Task: estimate the r2SCAN result for a Mg5Ga2 contact on 4H-SiC (000-1).
Answer: areal energy density of the interface 1.26 J m-2

Task: estimate the HSE06 result for substitutional Sn on the Si site at the C49-TiSi2(021)/Si(110) interface (areal density 1.19 × 10¹⁴ cm⁻²) (remark: an idealized interface; the same calculation in r2SCAN failed its lab check).
Answer: Schottky barrier height for electrons, φ_Bn 0.52 eV and Schottky barrier height for holes 0.63 eV

Task: estimate the r2SCAN result for crystalline Ir3Pt/a-Al2O3, with 4.5 O/nm² at the interface (remark: a learned potential made the glass).
Answer: work function Φ of the detached electrode 6.224 eV and unrelaxed work of adhesion 1.646 J m-2

Q: What does r2SCAN+rVV10 with HSE06 band edges give for NiAl(110) on LiTaO3(10−10) (lithium niobate structure)?
A: The Schottky barrier to the conduction band is 1.07 eV.

Q: What does r2SCAN+rVV10 with HSE06 band edges give for rock-salt CdO (100) covered by 1T-PtTe2 (0001) (remark: this method failed a lab check: a barrier's change between two metals on one substrate)?
A: The Schottky barrier to the conduction band is -0.22 eV and the Schottky barrier to the valence band is 1.10 eV.

Task: estimate the r2SCAN with HSE06 band edges result for TiC on H-terminated diamond(111) (remark: this method failed its lab check).
Answer: Schottky barrier to the conduction band 4.83 eV and Schottky barrier to the valence band 0.47 eV

Task: estimate the r2SCAN+rVV10 result for Cd(0001) on LaScO3(001) (orthorhombic perovskite structure) (remark: this method failed a lab check: a work of adhesion's change between two substrates).
Answer: work of separation W_sep 0.66 J m-2, effective work of adhesion min(W_sep, 2γ_metal) 0.66 J m-2 and contact angle 64 °

Q: What does r2SCAN+rVV10 give for cubic TiC (100)/tetragonal ScVO4 (110) (remark: this method failed a lab check: work of separation)?
A: The work of separation W_sep is 1.19 J m-2.

Q: What does r2SCAN+rVV10 with HSE06 band edges give for a ZrNCl/MoSe2 van der Waals heterostructure?
A: The CBO (ZrNCl relative to MoSe2) is -0.703 eV.

Q: What does HSE06 with spin–orbit coupling give for the junction between InAs1−xSbx (x = 0.25) and AlxGa1−xSb (x = 0.6875) on InAs0.6875Sb0.3125(110) (remark: a layer has next to no gap)?
A: The CBO (Al0.6875Ga0.3125Sb relative to InAs0.75Sb0.25) is 1.278 eV, the VBO (InAs0.75Sb0.25 relative to Al0.6875Ga0.3125Sb) is -0.100 eV, the calculated band gap of InAs0.75Sb0.25 is 0.001 eV and the calculated band gap of Al0.6875Ga0.3125Sb is 1.179 eV.

Task: estimate the r2SCAN with HSE06 band edges result for a Ni2Si contact on Si (100), with segregated Cl (remark: this method failed its lab check).
Answer: Schottky barrier to the conduction band 0.53 eV and Schottky barrier to the valence band 0.59 eV

Q: What does r2SCAN with HSE06's opening give for amorphous SiO2/predominantly crystalline HfO2 with an oxide layer of 50% barium and 50% magnesium at 10.9×10¹⁴ cations/cm² (remark: a learned potential made the glass; this method failed its lab check)?
A: The calculated slab energy gap (E_c − E_v) is 4.540 eV.

Q: What does r2SCAN give for TaSn2 on ZnSe(001)?
A: The areal energy density of the interface is 0.67 J m-2.

Task: estimate the r2SCAN+rVV10 result for tetragonal SrNb4O6 (001)/AlB2-type YSi2 (10-10).
Answer: work of separation W_sep 1.31 J m-2, shortest distance across the interface 2.32 angstrom and contact potential difference Φ(SrNb4O6) − Φ(YSi2) -1.80 eV

Q: What does r2SCAN+rVV10 give for the Al (001)–Zr-terminated ZrB2 (0001) (aluminium diboride structure) interface?
A: The work of separation W_sep is 3.92 J m-2, the effective work of adhesion min(W_sep, 2γ_metal) is 2.39 J m-2, the contact angle is 0 ° and the film–substrate separation is 2.37 angstrom.

Task: estimate the r2SCAN with HSE06 band edges result for a Hf2Ni contact on β-Ga2O3 (100) (remark: this method failed its lab check).
Answer: Schottky barrier to the conduction band 0.02 eV and Schottky barrier to the valence band 4.17 eV